Q: What does r²SCAN give for HgO8TeV2 (P2_1/c)?
A: The bulk modulus B is 29 GPa.